DFT results

Q: What does PBEsol ΔSCF on r²SCAN+rVV10 geometries give for a surface W atom (bonded to H and 10 W, and to Si of the adsorbate; level with the adsorbate-free surface's top heavy atom) beside reacted SiHCl3 (split into Cl2HSi (on W) and Cl (on W)) on bare W(110) (coverage 0.88 per nm²) (remark: its lab check passed, but had no case like this; other products may be lower)?
A: The Fermi-referenced W 4f7/2 XPS binding energy calibrated to a single measured peak is 31.02 eV and the W 4f7/2 BE shift from the substrate signal is -0.37 eV.